First-principles data

We ran DFT-PBEsol on the (10-10) rhombohedral SeSiY2 surface (R-3m) (film 4.7 angstroms in thickness) and found that its density of states within about 0.2 eV of the Fermi level is 0.770 states/eV per atom. When the (100) tetragonal As2CoU surface (P4/nmm) (film 3.9 angstroms in thickness) is calculated with LDA+SOC, the density of states within about 0.2 eV of the Fermi level is 2.010 states/eV per atom, the largest spin moment on one atom is 0.417 μB and the largest orbital moment on one atom, in size is 0.644 μB. We ran DFT-PBEsol on the (10-10) hexagonal InNi2Y surface (P63/mmc) (film 11.3 angstroms in thickness) and found that its density of states within about 0.2 eV of the Fermi level is 0.679 states/eV per atom. We ran DFT-HSE06 on hexagonal Al3CoSn2Zr3 (P-62m) and found that its density of states within about 0.2 eV of the Fermi level is 0.269 states/eV per atom, its spin polarisation near the Fermi level is -11.33 % and its largest spin moment on one atom is 1.461 μB. When tetragonal MoTa4 (I4/m) is calculated with LDA (VWN), the density of states within about 0.2 eV of the Fermi level is 1.074 states/eV per atom. When tetragonal Ga3NiSr (I4mm) is calculated with r2SCAN+rVV10, the density of states within about 0.2 eV of the Fermi level is 0.465 states/eV per atom. When the (11-20) hexagonal GeRhTi surface (P63/mmc) (film 8.6 angstroms in thickness) is calculated with DFT-r2SCAN, the density of states within about 0.2 eV of the Fermi level is 0.778 states/eV per atom. When the (110) tetragonal TaVW4 surface (P4/mmm) (film 6.7 angstroms in thickness) is calculated with DFT-PBEsol, the density of states within about 0.2 eV of the Fermi level is 0.949 states/eV per atom.